Simulation summary

r²SCAN+rVV10 predicts that the etch step (*N)2SiF2 + HF(g) → (*N)SiF3 + *NH (HF breaking the Si-N back bond; once the site has reacted with 1 HF) on β-Si3N4(10-10) surface with 4.5 NH2 groups and 4.5 NH groups per nm² (1.32 nm² slab model) (remark: charges from the smooth valence density) has a transition-state Bader charge summed over all atoms of the incoming gas of -0.22 e and a net Bader charge on the atoms originating from the gas, with the products adsorbed of -0.39 e.